DFT results

PET-OMat-S (machine-learned potential) gives GaAlN2 [P3m1] (+1% biaxial strain in the (0001) plane, other dimensions held) an energy relative to the unstrained cell of 3.141 meV/atom and a mean in-plane stress, positive in tension of 4.412 GPa.
HSE06 gives orthorhombic HfVTi2O8 [Cmm2] a net moment of 0.08 μB per atom.
PBEsol predicts that Mg2STe [P3m1] has a calculated smallest direct gap of 1.446 eV.
PBEsol gives monoclinic V2WTiO8 [Pm] a density of states within about 0.4 eV of the Fermi level of 0.403 states/eV per atom, a spin polarisation near the Fermi level of 65.65 % and a largest spin moment on one atom of 1.197 μB.